Calculated properties

magnesium germanide (Mg₂Ge) (P31m), Pb replacing Mg (4-fold site), 1/18 substitution
functional: PBEsol
substitutional energy: 1.36 eV

Al₅Ni₂Pt₂Rh (P4/mmm), (110) slab, 8.3 Å thick film
functional: HSEsol+SOC
remark: doubtful: it includes the strain energy of another functional's geometry
surface energy: 1.66 J m⁻²

iron(II) selenate (FeSeO₄) (Pmn2₁)
functional: HSE12
remark: not the ground state
computed bandgap: 3.58 eV

SnGa₂ZnN₄ (Pmm2), vanadium replacing Sn, 1/4 substitution
functional: PBEsol
substitutional energy: -1.47 eV

Cu₃Sr₂S₂O₃ (Imm2)
functional: MACE-MPA-0 (machine-learned potential)
ΔEf: -1.17 eV/atom

AlCr₃Mn₂Se₈ (R3̄m)
functional: PBEsol+DMFT
largest lasting magnetic moment of any d shell in the paramagnetic regime: 4.753 Bohr magnetons
largest instantaneous d-shell magnetic moment: 4.781 Bohr magnetons

AlRuZr₄C₂ (P6̄m2), (112̄0) slab, 8.1 Å thick film
functional: r²SCAN+SOC
DOS near EF (about ±0.2 eV): 0.606 states/eV per atom

Ag2CuPTe4 (I-4), neutral Ag vacancy (site 2 of 2), 32-atom cell, from the pure elements
functional: HSE06
ΔEf: 0.94 eV

Ag₂RhF₈ (C2/m), (001) slab, 8.7 Å thick film
functional: LDA
remark: doubtful: it includes the strain energy of another functional's geometry
surface energy: 0.43 J m⁻²

Ba₂As (Pnma), Si replacing As, 1/8 substitution
functional: PET-MAD-S 1.6 (machine-learned potential)
substitutional energy: 1.65 eV

SnRu₄Ti₂Ge (P4/mmm)
functional: rSCAN
remark: doubtful: it includes the strain energy of another functional's geometry
mixing enthalpy with respect to Fm3̄m TiRu₂Ge and Fm3̄m TiRu₂Sn: 15.18 meV atom⁻¹

Cd3AsCl2Br (Pm)
functional: HSE06
computed width of the largest electronic gap close to EF: 1.661 eV
computed electronic gap between occupied and empty levels: 1.661 eV

Al₅CoNi (P4/mmm)
functional: r²SCAN
reflectivity at 589 nm: 54.97 %
n(589 nm): 2.851
k (589 nm): 3.240
n(193 nm): 1.049
k (193 nm): 2.430

Zn₂ZrSc, (010)-oriented film, ~14 Å slab cut parallel to {110} of the cubic parent structure, with Lu occupying the outermost Sc sites
functional: HSE06
computed bandgap: 0.00 eV

Al₄CuMo (I4/mmm), In replacing Al, 1/16 substitution
functional: HSE06
substitutional energy: 0.54 eV

ferroelectric lithium niobate, Ca replacing Nb, 1/8 substitution
functional: DD-RSH-CAM
computed electronic gap between occupied and empty levels: 4.066 eV
total magnetization of the cell: 3 Bohr magnetons
highest spin magnetic moment among all atomic sites: 0.758 Bohr magnetons

YMg₅ (R32), neutral vacancy on the Mg sublattice (next to 10 Mg and 2 Y), 24-atom supercell
functional: r²SCAN
mean outward relaxation of the nearest neighbours around the defect: -0.007 Å
largest displacement magnitude among host-lattice atoms: 0.162 Å

TiAl3-type Ni₃Ta, (100) slab, 5.4 Å thick film
functional: r²SCAN
nearest-neighbor distance averaged over all atoms: 2.482 Å
height difference between the highest and lowest nuclei in the film: 3.559 Å
minimum interatomic distance: 2.457 Å

PtRhMo (I4mm), (110) slab, 5.8 Å thick film
functional: r²SCAN+SOC
surface energy: 2.77 J m⁻²

YRhGe (Pnma)
functional: HSE06
remark: doubtful: it includes the strain energy of another functional's geometry
ΔEf: -1.17 eV/atom

ZnRhSb (F4̄3m), (110) slab, 12.8 Å thick film
functional: r²SCAN
DOS near EF (about ±0.2 eV): 0.505 states/eV per atom

AlFe₂Ge (Fm3̄m), Sb replacing Ge, 1/8 substitution
functional: r²SCAN
remark: doubtful
total magnetization of the cell: 0.935 Bohr magnetons

Zn₅Te₂SSe₂ (P1)
functional: WC
effective mass of electrons: 0.10 m_e

TbIr2B2 (Fddd)
functional: r²SCAN
DOS near EF (about ±0.2 eV): 0.753 states/eV per atom
electron spin polarization in an energy window around EF: -44.94 %
highest spin magnetic moment among all atomic sites: 5.902 Bohr magnetons